largely disordered Cu₃Tl on a-ZrO₂, with 2 interfacial O atoms per nm² by r²SCAN (remark: a learned potential made the glass) -> electrode work function (WF) after interface cleavage 4.466 eV, work per unit area to separate the interface without relaxation 1.577 J m⁻²
Ag₃Si on a-ZrO₂ by r²SCAN (remark: a learned potential made the glass) -> electrode work function (WF) after interface cleavage 4.366 eV, work per unit area to separate the interface without relaxation 0.871 J m⁻²
largely disordered LuPt on a-HfO₂ by r²SCAN (remark: a learned potential made the glass) -> electrode work function (WF) after interface cleavage 3.170 eV, work per unit area to separate the interface without relaxation 3.943 J m⁻²
largely disordered Cr₃Y on a-HfO₂, with 2 interfacial O atoms per nm² by r²SCAN (remark: a learned potential made the glass) -> electrode work function (WF) after interface cleavage 3.380 eV, work per unit area to separate the interface without relaxation 3.824 J m⁻²